LDA run on Zn3CdO2SeS (P1) (remark: doubtful: it includes the strain energy of another functional's geometry) finished: formation energy referenced to the C2 phases of Zn3CdO2S2 and Zn3CdO2Se2 = 3.885 meV atom⁻¹